Calculated properties

Ti3Fe2Al (P4/mmm); HSE (remark: doubtful: it includes the strain energy of another functional's geometry); formation enthalpy -0.06 eV/atom
Ca2MnTaO6 (P21/m); SevenNet-0 (machine-learned potential); atomic volume 12.2 A^3/atom
Zn₂KRb₃Ge₂ (#6), substitutional barium on the rubidium site (Ba_Rb) (site 3 of 3), substituted fraction x = 1/12; MACE-MPA-0 (machine-learned potential); substitution energy -0.49 eV
Ag₂Nb (#191); SOGGA; atomic volume 16.4 A^3/atom
Ca2Pd6Sb3 (P31m), In substituting for Sb, 1 in 9; HSE; N(E) within ~0.4 eV of EF 0.291 states/eV per atom
Hf₃S₂SeTe₃ (#157), two-dimensional structure, 2 layers thick; rVV10 (remark: doubtful); workfunction 4.79 eV
SnWS₃Se (#44), (110) surface plane, slab thickness = 15.3 Å; HSE; calculated energy band gap 0.00 eV
AcOCl (#129), (100) surface plane, slab thickness = 8.4 Å; GGA-PBEsol; surface energy per unit area 0.71 J m-2